optB88-vdW run on Ba2SrMnReO8 [R3m, No. 160] (remark: doubtful: it includes the strain energy of another functional's geometry) finished: mixing enthalpy with respect to R-3m Ba2SrMn2O8 and R-3m Ba2SrRe2O8 = -4.509 meV atom⁻¹